Calculated properties

compound  space group  system  method  remark  result
ZrO₂(1̄11) (monoclinic, hydroxylated, bridging OH at 4.5 nm⁻²)  -  surface O atom (bonded to H and Zr; accepting an H bond from O; 0.4 Å above the adsorbate-free surface's top heavy atom) beside intact adsorbed SiH(NMe2)3, coverage 0.75 per nm²  r²SCAN on r²SCAN+rVV10 geometries  a bond of the surface opens  Bader charge of O (ground state) -1.29 e; Bader charge of O (with the core hole, counting its charge) -0.81 e
baddeleyite-type hafnium(IV) oxide  -  Ta at the Hf position adjacent to C at the O position, charge 0, spin 1/2, on the O site with 4 Hf at a mean 2.20 Å, about C1 symmetry, nucleus: Hf with 6 O at 2.03 to 2.25 Å and 1 C at 2.34 Å, 2.34 Å from the atom with the most spin  HSE  hardly checked against measurements for such a metal; this charge is never the stable one; the isotropic part lacks core polarization  isotropic ¹⁷⁷Hf hyperfine coupling a 87.2 MHz; axial ¹⁷⁷Hf hyperfine coupling b (A∥ = a + 2b) 13.3 MHz
SiC (carborundum)  P6₃mc  O_i at the C-terminated core of the 30° Shockley partial of a basal-plane dislocation, 4H polytype, Burgers vector 1/3⟨1-100⟩, line along ⟨11-20⟩, glide plane (0001), core structure: glide set, with its core atoms paired along the line, one defect per 12.3 Å of line  r²SCAN  this method missed its lab check in Si; the core shifts or is rebuilt, so it depends on the defects' spacing  binding energy to the dislocation (positive if they attract, charge 0) 2.75 eV; binding energy to the dislocation (positive if they attract, charge -2) 3.65 eV
bare Cu(111) slab  -  Si atom (in H3OSi; bonded to 2 H and O, and to 3 Cu of the surface) of reacted SiH3(OH) (split into H3OSi (on Cu) and H (on Cu)), coverage 1.14 per nm²  PBEsol ΔSCF on r²SCAN+rVV10 geometries  its lab check passed, but had no case like this; other products may be lower  core-level Si 2p3/2 binding energy (from the Fermi level, calibrated to one measured line) 100.15 eV
Zr–N bond cleavage in ZrF₃-NHZr(OH)₃ (a cluster model of an oxidized zirconium nitride surface) by HF₂⁻ in aqueous solution  -  3 further explicit waters, etchant at 1 mol/L, a path on which the metal first binds the new group  B3LYP-D4/C-PCM  this method missed its lab check; the metal has fewer neighbors than in many solids, so may react far more easily than its film; the metal may hold too few waters; ωB97M-V's barriers on metals are below measured ones; forms with a further bridge, which can be much lower, were left out  Gibbs energy rise at 25 °C (between the two points that set ωB97M-V's barrier) 62.6 kJ/mol
Mo (molybdenum)  Im3̄m  S adatom on the (110) surface, unreconstructed, with the step along [1-11], on the vicinal (5 4 -1) surface with terraces 11.5 Å wide, one S per 8.1 Å of step, with S at the step, bonded to 2 Mo of the step's edge and 1 Mo of the terrace  r²SCAN+rVV10 on rescaled PBEsol geometries  not checked against measurements  energy relative to its best terrace site 0.14 eV
the reaction Ir(hfac)(CO)2* → Ir(CO)2* + hfac* on Ir(211) precovered with 2.2 Si per nm²  -  1.82 nm² cell, hfac: hexafluoroacetylacetonate  harmonic transition-state theory on rev-vdW-DF2  this method missed its lab check on clean surfaces' barriers; the barrier may be too high, as the path starts above the reactants' lowest state; the saddle has no imaginary mode on a rigid slab; may be too fast, as any rise to the separated fragments isn't counted  log10 of the forward rate constant in s⁻¹ (200 °C) 4.8; log10 of the forward rate constant in s⁻¹ (300 °C) 6.1; log10 of the forward rate constant in s⁻¹ (400 °C) 6.9; log10 of the reaction probability per collision from the gas (300 °C) 0.0
otherwise bare GaSb(110) slab with adsorbed methanol  -  coverage 0.63 per nm², intact  r²SCAN+rVV10  -  shortest bond from adsorbate O to surface Ga 2.12 Å; largest change in C-O bond length on adsorption 0.022 Å; largest change in O-H bond length on adsorption 0.016 Å; largest change in C-H bond length on adsorption -0.006 Å
abstraction reaction Al(C₂H₅)₃ + Br → Al(CH₃CH)(C₂H₅)₂ + HBr in the gas phase  -  -  ωB97X-D3(BJ)  -  reaction entropy at 298 K and 1 bar 33.6 J/(mol K); zero-point contribution to the reaction enthalpy -16.7 kJ/mol
gas-phase silyl group transfer between Ta(CH₃)₃Cl₂ and Si₂H₆ producing Ta(SiH₃)(CH₃)₂Cl₂ and SiH₃CH₃  -  -  PBE0-D3(BJ) on a saddle from the learned potential OrbMol-v2  not checked against measurements; DFT didn't confirm this saddle  transition-state electronic energy relative to the separated reactants (singlet path) 116.0 kJ/mol
gas-phase ligand exchange between BCl(CH₃)₂ and Al(CH₃)₃ to form B(CH₃)₃ and Al(CH₃)₂Cl  -  -  PBE0-D3(BJ)//ωB97X-D3(BJ)  not checked against measurements  activation enthalpy at 298 K (from separated reactants, singlet path) -26.0 kJ/mol
AlAs (F-43m) at a substitutional S doping level of 6.8×10²⁰ cm⁻³ (As-site dopant fraction x = 3.12%)  -  periodic array of neutral dopants, at the undoped r2SCAN lattice, no spin-orbit coupling  HSE06 on r²SCAN geometries  this method missed its lab check  calculated change in the band gap on doping (between the host-like band edges) -0.008 eV
chd adsorbed on Ru(0001) precovered with 1.9 (MeCp) per nm²  -  1.59 nm² cell, chd: 1,3-cyclohexadiene  rev-vdW-DF2  -  net Bader charge on the adsorbate -0.44 e; work function change on adsorption -0.30 eV; highest harmonic wavenumber of the adsorbate 3044 cm-1
H/Ge(001)-(2×1), H-covered everywhere but the reaction site  -  reaction C2H5* → H* + C2H4(g) (β-hydride elimination; the group's β H atom goes to the Ge atom that bore the alkyl) at the two atoms of one dimer (Ge-C2H5 and Ge-H), 2.56 nm² cell  RPBE//r²SCAN+rVV10  not checked against measurements; other bonds change too  reaction energy (to the separated products) 1.94 eV; reaction energy (to the adsorbed products, before desorption) 2.11 eV; desorption energy of the gaseous product -0.17 eV
amorphous 3:1:1 indium-gallium-zinc oxide  -  O atom (bonded to 2 In and 2 Ga at 1.89 to 2.31 Å), defect-free, quenched sample 8  r²SCAN with semicore states  such values missed their lab check; a learned potential made the glass  quadrupole coupling C_Q of ¹⁷O 1.74 MHz
gaseous Al(C5Me5)Me2  -  name: dimethyl(pentamethylcyclopentadienyl)aluminium  G0W0@ωB97X-D3(BJ)//ωB97X-D3(BJ)  not checked against measurements  binding energy of occupied level 14 (counted from the highest, with levels of like energy grouped) 15.4 eV; binding energy of occupied level 15 (counted from the highest, with levels of like energy grouped) 15.6 eV; binding energy of occupied level 16 (counted from the highest, with levels of like energy grouped) 17.0 eV; binding energy of occupied level 17 (counted from the highest, with levels of like energy grouped) 20.1 eV; binding energy of occupied level 18 (counted from the highest, with levels of like energy grouped) 21.1 eV; binding energy of occupied level 19 (counted from the highest, with levels of like energy grouped) 22.8 eV